DFT results

| formula | space group | system | theory | result |
|---|---|---|---|---|
| MgZr₂Au | P4mm | - | r2SCAN | density of states within about 0.2 eV of the Fermi level 0.455 states/eV per atom; mean Fermi velocity 4.630 10⁵ m/s; Drude plasma energy (mean over directions) 3.978 eV; Drude plasma energy (in the basal plane) 4.022 eV; Drude plasma energy (along c) 3.887 eV; resistivity times mean free path, ρλ (mean over directions) 19.16 10⁻¹⁶ Ω m² |
| Mo₂IrSi₃ | P4/mmm | - | LDA | density of states within about 0.2 eV of the Fermi level 0.618 states/eV per atom |
| TaH (tantalum monohydride) | Cccm | - | LDA | density of states within about 0.2 eV of the Fermi level 0.232 states/eV per atom; mean Fermi velocity 6.840 10⁵ m/s |
| Pd2AuCu | P4/mmm | - | PBEsol | density of states within about 0.2 eV of the Fermi level 0.750 states/eV per atom; mean Fermi velocity 4.216 10⁵ m/s; Drude plasma energy (mean over directions) 6.397 eV; Drude plasma energy (in the basal plane) 6.645 eV; Drude plasma energy (along c) 5.870 eV; resistivity times mean free path, ρλ (mean over directions) 8.845 10⁻¹⁶ Ω m² |
| Y₃S₂ | R3̄m | - | r2SCAN+SOC | density of states within about 0.2 eV of the Fermi level 0.853 states/eV per atom |
| Ba₂CuAgC | P4/mmm | - | HSE06 | density of states within about 0.2 eV of the Fermi level 0.340 states/eV per atom |
| LiSrZnF₆ | P312 | -0.75% biaxial strain in the (0001) plane | PBEsol | density of states within about 0.2 eV of the Fermi level 1.038 states/eV per atom; energy relative to the unstrained cell 0.346 meV/atom; mean in-plane stress, positive in tension -0.617 GPa |
| Ga3Al2N4P | R3m | +1% biaxial strain in the (10-10) plane | r2SCAN+D3(BJ) | density of states within about 0.2 eV of the Fermi level 0.064 states/eV per atom; energy relative to the unstrained cell 2.458 meV/atom; mean in-plane stress, positive in tension 3.300 GPa |
| BaLa | Cmmm | - | PBEsol | density of states within about 0.2 eV of the Fermi level 1.806 states/eV per atom; mean Fermi velocity 2.551 10⁵ m/s; Drude plasma energy (mean over directions) 3.690 eV; resistivity times mean free path, ρλ (mean over directions) 13.82 10⁻¹⁶ Ω m² |
| LaPdCuZn | R3m | - | HSE06 | density of states within about 0.2 eV of the Fermi level 0.471 states/eV per atom; mean Fermi velocity 6.001 10⁵ m/s |
| Hf₂Ta₃Pt | R3̄m | - | LDA | density of states within about 0.2 eV of the Fermi level 0.734 states/eV per atom |
| PdAu₂Sn₄ | R3̄m | +2% uniaxial strain along [0001] | r2SCAN+SOC | density of states within about 0.2 eV of the Fermi level 0.400 states/eV per atom; energy relative to the unstrained cell 1.881 meV/atom; uniaxial stress, positive in tension 1.377 GPa |
| BaAuIn₃ | I4mm | - | HSE06 | density of states within about 0.2 eV of the Fermi level 0.354 states/eV per atom |
| LaNi₂P₂ | I4/mmm | - | PBEsol+SOC | density of states within about 0.2 eV of the Fermi level 0.415 states/eV per atom |
| TaRh₂Ga | I4/mmm | - | WC | density of states within about 0.2 eV of the Fermi level 0.407 states/eV per atom; mean Fermi velocity 3.334 10⁵ m/s |
| WRu₃N₄ | Cmm2 | - | PBEsol | density of states within about 0.2 eV of the Fermi level 0.581 states/eV per atom |